Relaxed structures from a DFT study of Te on Sb's site at the Ga core of the 90° Shockley partial in GaSb (F-43m)

They can include metastable forms and reference structures, such as a clean host or a free molecule. Learned potentials proposed many of the starting structures, and made any amorphous part.

The defect in the dipole's cell (Ga288Sb287Te, charge +1), relaxed in r2SCAN:
576
Lattice="21.2393 -21.3152 0.0118 23.7565 21.3152 -0.032 0 0 17.3492" pbc="T T T"
Sb 22.116 -18.205 0.012
Ga 24.589 -17.302 0.012
Sb 16.973 -14.637 0.011
Sb 24.485 -14.648 0.008
Ga 19.483 -13.748 0.013
Ga 26.95 -13.713 0.003
Sb 11.882 -11.099 0.021
Sb 19.445 -11.086 0.01
Sb 26.919 -11.073 -0.001
Ga 21.954 -10.205 0.006
Sb 29.428 -7.564 -0.006
Sb 21.986 -7.545 0.007
Ga 16.988 -6.651 0.001
Ga 24.494 -6.655 0.002
Ga 31.92 -6.703 0.016
Ga 9.312 -6.629 0.018
Sb 31.968 -4.052 0.015
Sb 9.198 -3.954 0.021
Sb 17.113 -3.989 -0.005
Sb 24.613 -3.994 0.002
Ga 4.145 -3.103 0.019
Ga 19.665 -3.107 0
Ga 27.124 -3.097 -0.006
Sb 20.015 -0.46 0.002
Ga 1.224 0.453 0.034
Sb 22.856 3.106 -0.003
Sb 38.35 3.062 0.005
Sb 15.51 3.228 0
Ga 17.994 4.049 0.001
Ga 25.381 4.013 -0.004
Ga 40.845 4.019 -0.01
Sb 33.097 6.603 0.023
Sb 18.062 6.682 0.004
Sb 25.501 6.67 -0.002
Ga 28.024 7.55 0.002
Ga 35.628 7.519 -0.006
Ga 20.549 7.561 -0.003
Sb 13.126 10.182 -0.018
Sb 20.573 10.208 0.001
Sb 28.065 10.214 -0.001
Ga 15.61 11.045 0.025
Ga 23.06 11.107 -0.008
Ga 30.584 11.098 0.013
Sb 23.023 13.762 -0.01
Sb 30.559 13.771 -0.004
Ga 18.055 14.572 -0.015
Ga 25.515 14.655 -0.012
Sb 25.408 17.312 -0.019
Ga 20.403 18.182 -0.017
Sb 3.77 -0.448 0.101
Ga 8.507 0.486 0.078
Ga 33.073 3.909 0.069
Sb 15.584 13.68 0.067
Ga 34.468 -3.263 0.189
Ga 14.968 0.66 0.306
Sb 34.987 -0.683 0.696
Ga 12.709 0.664 1.384
Sb 37.625 -0.658 1.918
Sb 13.25 -3.871 2.035
Sb 11.861 3.146 2.027
Sb 30.627 -11.096 2.143
Ga 13.175 -6.568 2.099
Ga 15.88 -3.044 2.144
Sb 31.105 -0.499 2.121
Ga 26.282 0.461 2.092
Ga 42.511 0.473 2.139
Ga 7.018 4.068 2.135
Ga 14.28 4.138 2.135
Ga 9.415 7.594 2.098
Sb 21.653 17.287 2.15
Ga 24.12 18.194 2.147
Sb 18.387 -18.192 2.178
Ga 20.875 -17.29 2.182
Sb 20.751 -14.639 2.177
Sb 28.186 -14.612 2.154
Ga 15.657 -13.796 2.18
Ga 23.242 -13.752 2.174
Sb 15.652 -11.107 2.173
Sb 23.201 -11.098 2.171
Ga 33.128 -10.287 2.159
Ga 10.623 -10.17 2.194
Ga 18.177 -10.209 2.181
Ga 25.69 -10.2 2.172
Sb 33.115 -7.662 2.164
Sb 10.635 -7.47 2.185
Sb 18.215 -7.536 2.188
Sb 25.716 -7.55 2.17
Ga 20.743 -6.658 2.178
Ga 28.211 -6.673 2.161
Sb 5.454 -3.969 2.196
Sb 20.869 -3.995 2.184
Sb 28.304 -4.017 2.162
Ga 38.005 -3.273 2.168
Ga 30.799 -3.156 2.187
Ga 23.396 -3.093 2.168
Ga 7.961 -3.025 2.244
Sb 16.405 -0.427 2.239
Sb 23.731 -0.444 2.151
Ga 5.084 0.464 2.246
Ga 18.903 0.451 2.198
Sb 4.589 3.104 2.169
Sb 19.149 3.103 2.172
Sb 26.637 3.107 2.152
Ga 36.934 3.858 2.167
Ga 21.647 4.003 2.168
Ga 29.208 3.967 2.16
Sb 29.295 6.642 2.162
Sb 36.885 6.568 2.156
Sb 14.347 6.749 2.169
Sb 21.763 6.657 2.166
Ga 31.84 7.502 2.205
Ga 16.844 7.555 2.174
Ga 24.262 7.563 2.166
Sb 16.853 10.188 2.188
Sb 24.304 10.222 2.165
Sb 31.868 10.198 2.179
Ga 19.329 11.084 2.17
Ga 26.809 11.115 2.165
Sb 19.291 13.73 2.169
Sb 26.788 13.779 2.16
Ga 21.764 14.634 2.16
Ga 29.296 14.68 2.169
Sb 23.774 20.853 2.158
Ga 35.59 -6.817 2.276
Sb 34.288 3.009 2.292
Sb 35.562 -4.186 2.377
Sb 7.689 -0.359 2.428
Ga 33.55 0.443 2.612
Sb 12.663 -0.4 3.898
Ga 12.068 -2.992 4.245
Sb 41.228 -0.465 4.244
Ga 29.873 0.447 4.241
Ga 38.653 0.451 4.2
Ga 10.664 4.112 4.233
Sb 10.656 6.739 4.25
Sb 22.126 -18.202 4.349
Sb 16.97 -14.651 4.343
Sb 24.479 -14.653 4.343
Ga 19.481 -13.76 4.344
Ga 26.955 -13.761 4.339
Sb 19.447 -11.1 4.343
Sb 26.906 -11.117 4.335
Ga 29.388 -10.251 4.319
Ga 14.394 -10.163 4.331
Ga 21.956 -10.214 4.34
Sb 21.991 -7.556 4.339
Sb 29.382 -7.62 4.329
Sb 14.414 -7.468 4.309
Ga 31.883 -6.85 4.333
Ga 24.493 -6.656 4.336
Sb 31.883 -4.234 4.33
Sb 24.611 -4.001 4.331
Ga 19.627 -3.085 4.349
Ga 27.116 -3.107 4.327
Sb 3.762 -0.456 4.348
Sb 27.385 -0.453 4.302
Ga 1.25 0.462 4.324
Sb 15.435 3.1 4.278
Sb 22.868 3.105 4.332
Sb 38.318 3.095 4.32
Sb 8.199 3.233 4.329
Ga 17.923 3.985 4.333
Ga 25.395 4.007 4.323
Ga 40.841 4.005 4.307
Sb 18.035 6.637 4.341
Sb 25.515 6.671 4.327
Ga 20.525 7.532 4.333
Ga 35.628 7.505 4.336
Ga 13.129 7.601 4.336
Ga 28.038 7.56 4.326
Sb 13.12 10.222 4.339
Sb 20.561 10.183 4.333
Sb 28.087 10.234 4.327
Ga 23.046 11.092 4.333
Ga 30.61 11.14 4.338
Sb 23.012 13.748 4.329
Sb 30.618 13.829 4.33
Ga 18.055 14.594 4.347
Ga 25.501 14.641 4.326
Sb 25.386 17.297 4.318
Ga 20.41 18.199 4.313
Ga 24.599 -17.3 4.353
Sb 11.882 -11.109 4.356
Ga 16.961 -6.61 4.353
Ga 9.385 -6.509 4.362
Sb 39.219 -4.073 4.361
Sb 17.052 -3.937 4.368
Sb 9.408 -3.798 4.367
Ga 4.113 -3.116 4.353
Sb 19.987 -0.439 4.419
Ga 15.152 0.431 4.393
Ga 22.539 0.455 4.356
Sb 30.435 3.063 4.357
Sb 33.091 6.592 4.406
Ga 15.621 11.031 4.366
Sb 15.605 13.657 4.407
Ga 34.292 -3.29 4.542
Ga 33.056 3.896 4.467
Ga 8.795 0.674 4.705
Sb 33.803 -0.696 5.067
Ga 11.072 0.659 5.709
Sb 31.152 -0.671 6.261
Sb 37.668 -0.505 6.433
Ga 42.492 0.457 6.417
Sb 11.822 3.145 6.373
Ga 9.426 7.576 6.44
Sb 18.359 -18.204 6.512
Ga 20.855 -17.306 6.516
Sb 20.738 -14.65 6.517
Sb 28.186 -14.608 6.521
Ga 23.233 -13.765 6.514
Ga 15.704 -13.743 6.511
Sb 15.675 -11.072 6.496
Sb 23.189 -11.109 6.512
Sb 30.632 -11.103 6.485
Ga 33.118 -10.252 6.52
Ga 10.622 -10.173 6.524
Ga 18.196 -10.197 6.508
Ga 25.678 -10.217 6.502
Sb 25.698 -7.569 6.506
Sb 33.111 -7.626 6.529
Sb 10.634 -7.477 6.526
Sb 18.232 -7.534 6.504
Ga 20.756 -6.657 6.506
Ga 28.192 -6.711 6.5
Ga 13.168 -6.559 6.498
Sb 28.255 -4.068 6.503
Sb 5.426 -4.006 6.51
Sb 20.882 -3.999 6.502
Sb 13.22 -3.868 6.493
Ga 30.744 -3.272 6.479
Ga 37.964 -3.17 6.509
Ga 7.917 -3.051 6.512
Ga 23.408 -3.099 6.502
Sb 23.752 -0.451 6.513
Ga 26.26 0.478 6.492
Sb 4.59 3.116 6.511
Sb 19.125 3.092 6.506
Sb 26.617 3.121 6.502
Ga 14.306 4.01 6.463
Ga 21.637 3.989 6.497
Ga 29.168 4.005 6.496
Ga 37.04 3.988 6.526
Ga 7.033 4.074 6.524
Sb 21.757 6.649 6.501
Sb 14.331 6.656 6.483
Sb 29.28 6.668 6.505
Sb 36.951 6.656 6.502
Ga 16.818 7.526 6.51
Ga 24.26 7.546 6.496
Ga 31.817 7.542 6.541
Sb 16.844 10.166 6.532
Sb 24.3 10.206 6.498
Sb 31.859 10.223 6.516
Ga 19.327 11.058 6.502
Ga 26.805 11.094 6.497
Sb 19.3 13.703 6.499
Sb 26.774 13.756 6.492
Ga 21.763 14.642 6.496
Ga 29.278 14.649 6.492
Sb 21.657 17.3 6.487
Ga 24.127 18.206 6.486
Sb 23.802 20.869 6.46
Ga 35.598 -6.804 6.58
Sb 35.569 -4.174 6.649
Ga 15.813 -3.006 6.557
Sb 7.331 -0.435 6.609
Ga 4.852 0.456 6.557
Ga 18.678 0.453 6.58
Sb 34.52 3.061 6.636
Sb 16.073 -0.347 6.737
Ga 35.24 0.489 6.946
Sb 11.068 -0.414 8.208
Ga 30.138 0.45 8.543
Sb 14.446 -7.517 8.643
Ga 11.708 -3.007 8.557
Sb 27.552 -0.456 8.594
Sb 41.39 -0.467 8.625
Ga 38.906 0.436 8.552
Sb 30.472 3.092 8.636
Ga 10.683 4.093 8.558
Sb 10.649 6.717 8.606
Ga 13.133 7.558 8.647
Sb 22.115 -18.206 8.686
Ga 24.587 -17.304 8.683
Sb 16.973 -14.636 8.686
Sb 24.485 -14.649 8.682
Ga 19.482 -13.748 8.687
Ga 26.95 -13.714 8.675
Sb 11.881 -11.099 8.696
Sb 19.444 -11.086 8.684
Sb 26.92 -11.074 8.674
Ga 14.405 -10.196 8.67
Ga 21.953 -10.204 8.681
Ga 29.413 -10.209 8.653
Sb 29.429 -7.564 8.669
Sb 21.986 -7.545 8.682
Ga 24.493 -6.654 8.677
Ga 31.92 -6.703 8.69
Ga 9.3 -6.626 8.692
Ga 16.985 -6.647 8.676
Sb 31.968 -4.052 8.69
Sb 39.21 -4.102 8.654
Sb 9.211 -3.961 8.692
Sb 17.107 -3.986 8.669
Sb 24.612 -3.994 8.676
Ga 4.143 -3.104 8.691
Ga 19.659 -3.106 8.675
Ga 27.123 -3.097 8.668
Sb 20.012 -0.46 8.674
Ga 8.599 0.438 8.743
Ga 1.223 0.452 8.707
Ga 22.526 0.459 8.657
Sb 8.267 3.112 8.656
Sb 22.854 3.105 8.67
Sb 38.35 3.062 8.68
Sb 15.519 3.236 8.673
Ga 33.073 3.909 8.744
Ga 25.379 4.011 8.67
Ga 40.845 4.019 8.665
Ga 17.999 4.058 8.675
Sb 33.097 6.603 8.698
Sb 18.068 6.689 8.678
Sb 25.499 6.668 8.672
Ga 28.021 7.547 8.676
Ga 35.627 7.521 8.669
Ga 20.552 7.566 8.671
Sb 13.126 10.184 8.656
Sb 20.575 10.211 8.676
Sb 28.062 10.21 8.673
Ga 15.611 11.047 8.699
Ga 23.061 11.108 8.667
Ga 30.579 11.094 8.687
Sb 15.585 13.682 8.741
Sb 23.023 13.763 8.664
Sb 30.553 13.764 8.67
Ga 18.056 14.573 8.659
Ga 25.513 14.655 8.662
Sb 25.406 17.312 8.655
Ga 20.404 18.183 8.658
Sb 3.764 -0.449 8.769
Ga 34.468 -3.263 8.863
Ga 14.956 0.678 9.013
Sb 34.988 -0.683 9.37
Ga 12.664 0.668 10.003
Sb 37.627 -0.658 10.592
Sb 13.23 -3.861 10.678
Sb 11.88 3.156 10.694
Sb 28.187 -14.617 10.825
Ga 23.242 -13.752 10.847
Sb 15.651 -11.105 10.848
Sb 23.201 -11.098 10.845
Sb 30.628 -11.098 10.818
Ga 33.128 -10.287 10.833
Ga 25.689 -10.2 10.845
Sb 33.115 -7.662 10.839
Sb 25.716 -7.549 10.843
Ga 28.211 -6.673 10.835
Ga 13.173 -6.552 10.771
Sb 28.305 -4.017 10.837
Ga 38.006 -3.273 10.842
Ga 23.395 -3.092 10.842
Ga 15.861 -3.046 10.816
Sb 31.105 -0.499 10.795
Sb 23.73 -0.443 10.824
Ga 26.281 0.461 10.766
Ga 42.513 0.473 10.815
Sb 4.588 3.104 10.841
Sb 19.152 3.103 10.845
Sb 26.636 3.107 10.826
Ga 36.934 3.858 10.842
Ga 21.648 4.003 10.843
Ga 29.207 3.967 10.834
Ga 7.019 4.062 10.785
Ga 14.288 4.153 10.803
Sb 29.295 6.642 10.836
Sb 36.884 6.568 10.831
Sb 21.764 6.657 10.84
Sb 14.354 6.76 10.841
Ga 9.415 7.591 10.768
Ga 16.85 7.563 10.848
Ga 24.262 7.562 10.84
Sb 24.304 10.221 10.839
Ga 19.332 11.088 10.845
Ga 26.808 11.114 10.839
Sb 19.292 13.733 10.844
Sb 26.785 13.777 10.835
Ga 21.765 14.636 10.835
Ga 29.292 14.678 10.84
Sb 21.653 17.288 10.825
Ga 24.121 18.195 10.822
Sb 23.776 20.853 10.835
Sb 18.386 -18.192 10.853
Ga 20.874 -17.291 10.856
Sb 20.75 -14.639 10.851
Ga 15.656 -13.795 10.856
Ga 10.622 -10.167 10.868
Ga 18.176 -10.208 10.856
Sb 10.635 -7.469 10.853
Sb 18.214 -7.535 10.861
Ga 20.742 -6.658 10.852
Sb 5.45 -3.972 10.868
Sb 20.868 -3.995 10.857
Ga 30.799 -3.157 10.861
Ga 7.955 -3.029 10.899
Sb 16.418 -0.432 10.912
Ga 18.91 0.449 10.875
Ga 5.068 0.462 10.918
Ga 31.84 7.502 10.88
Sb 16.856 10.194 10.862
Sb 31.867 10.198 10.853
Ga 35.59 -6.816 10.951
Sb 34.288 3.009 10.966
Sb 35.563 -4.186 11.051
Sb 7.655 -0.366 11.067
Ga 33.55 0.443 11.286
Sb 12.686 -0.391 12.533
Ga 12.064 -2.979 12.894
Sb 41.228 -0.465 12.919
Ga 29.873 0.448 12.916
Ga 38.653 0.451 12.876
Sb 15.441 3.104 12.944
Ga 10.671 4.113 12.888
Sb 10.658 6.739 12.923
Sb 22.124 -18.202 13.024
Ga 24.597 -17.299 13.021
Sb 16.97 -14.651 13.018
Sb 24.478 -14.652 13.017
Ga 19.481 -13.76 13.018
Ga 26.954 -13.76 13.006
Sb 11.882 -11.108 13.029
Sb 19.448 -11.1 13.016
Sb 26.906 -11.117 13.008
Ga 29.389 -10.252 12.993
Ga 14.393 -10.16 13.007
Ga 21.956 -10.214 13.014
Sb 21.991 -7.556 13.013
Sb 29.383 -7.62 13.004
Sb 14.413 -7.463 12.979
Ga 31.883 -6.85 13.007
Ga 24.493 -6.656 13.01
Ga 16.961 -6.611 13.028
Ga 9.385 -6.51 13.029
Sb 31.883 -4.234 13.005
Sb 39.219 -4.073 13.037
Sb 24.611 -4 13.005
Sb 17.053 -3.939 13.033
Sb 9.408 -3.796 13.026
Ga 4.112 -3.117 13.024
Ga 19.628 -3.085 13.022
Ga 27.116 -3.107 13.001
Sb 3.759 -0.457 13.028
Sb 27.385 -0.453 12.977
Ga 1.247 0.462 13.005
Ga 22.546 0.456 13.032
Sb 22.87 3.106 13.007
Sb 30.435 3.063 13.031
Sb 38.318 3.095 12.994
Sb 8.196 3.247 12.993
Ga 17.929 3.987 13.006
Ga 25.396 4.008 12.998
Ga 40.841 4.005 12.982
Sb 18.037 6.64 13.014
Sb 25.515 6.671 13.002
Ga 20.527 7.533 13.008
Ga 35.628 7.505 13.011
Ga 13.131 7.602 13.007
Ga 28.039 7.561 13.001
Sb 13.12 10.223 13.015
Sb 20.562 10.184 13.007
Sb 28.087 10.234 13.002
Ga 15.621 11.031 13.04
Ga 23.047 11.093 13.008
Ga 30.61 11.14 13.011
Sb 23.012 13.749 13.004
Sb 30.618 13.829 13.001
Ga 18.055 14.595 13.022
Ga 25.501 14.641 13
Sb 25.385 17.297 12.993
Ga 20.411 18.199 12.989
Sb 19.996 -0.44 13.094
Ga 15.166 0.437 13.057
Ga 33.056 3.896 13.141
Sb 33.091 6.592 13.081
Sb 15.605 13.657 13.082
Ga 34.292 -3.29 13.217
Ga 8.719 0.674 13.333
Sb 33.802 -0.696 13.742
Ga 11.033 0.744 14.229
Sb 31.151 -0.671 14.936
Sb 13.231 -3.859 15.14
Sb 37.666 -0.506 15.108
Ga 42.49 0.457 15.094
Sb 11.824 3.159 15.05
Ga 14.319 4.007 15.131
Ga 9.427 7.576 15.112
Sb 23.8 20.868 15.138
Sb 18.359 -18.204 15.188
Ga 20.855 -17.305 15.191
Sb 20.738 -14.65 15.192
Sb 28.184 -14.599 15.193
Ga 23.233 -13.765 15.188
Ga 15.704 -13.744 15.185
Sb 15.676 -11.073 15.169
Sb 23.189 -11.109 15.186
Sb 30.632 -11.103 15.159
Ga 33.119 -10.252 15.195
Ga 10.623 -10.175 15.198
Ga 18.197 -10.198 15.183
Ga 25.679 -10.217 15.176
Sb 25.698 -7.569 15.18
Sb 33.11 -7.627 15.204
Sb 10.634 -7.475 15.195
Sb 18.233 -7.535 15.177
Ga 20.758 -6.658 15.18
Ga 28.192 -6.711 15.175
Ga 13.168 -6.562 15.172
Sb 28.255 -4.067 15.177
Sb 5.424 -4.007 15.184
Sb 20.884 -4 15.175
Ga 30.744 -3.272 15.153
Ga 37.964 -3.171 15.184
Ga 7.921 -3.066 15.17
Ga 23.41 -3.099 15.176
Ga 15.831 -3.01 15.228
Sb 23.755 -0.451 15.19
Ga 4.847 0.462 15.237
Ga 26.263 0.479 15.168
Sb 4.587 3.12 15.183
Sb 19.127 3.094 15.18
Sb 26.618 3.122 15.178
Ga 21.639 3.99 15.172
Ga 29.169 4.006 15.171
Ga 37.04 3.988 15.201
Ga 7.024 4.086 15.183
Sb 21.758 6.649 15.176
Sb 14.33 6.655 15.157
Sb 29.28 6.669 15.18
Sb 36.951 6.656 15.177
Ga 16.819 7.524 15.183
Ga 24.261 7.547 15.171
Ga 31.818 7.542 15.216
Sb 16.843 10.165 15.206
Sb 24.301 10.207 15.173
Sb 31.86 10.224 15.189
Ga 19.327 11.057 15.177
Ga 26.807 11.095 15.171
Sb 19.3 13.702 15.175
Sb 26.775 13.758 15.167
Ga 21.763 14.641 15.171
Ga 29.281 14.648 15.165
Sb 21.656 17.3 15.163
Ga 24.127 18.206 15.162
Ga 35.598 -6.804 15.255
Sb 35.568 -4.174 15.323
Sb 7.334 -0.446 15.275
Ga 18.693 0.455 15.254
Sb 34.52 3.061 15.311
Sb 16.088 -0.354 15.394
Ga 35.239 0.489 15.62
Te 11.049 -0.428 16.868
Ga 11.732 -3.124 17.247
Ga 30.139 0.45 17.218
Ga 38.903 0.435 17.227
Ga 10.688 4.098 17.238
Ga 14.406 -10.199 17.343
Ga 29.412 -10.208 17.328
Sb 14.449 -7.518 17.315
Sb 39.209 -4.103 17.329
Sb 27.553 -0.456 17.27
Sb 41.386 -0.468 17.3
Ga 22.529 0.459 17.333
Sb 30.473 3.092 17.311
Sb 8.259 3.151 17.33
Sb 10.648 6.721 17.282
Ga 13.135 7.556 17.323
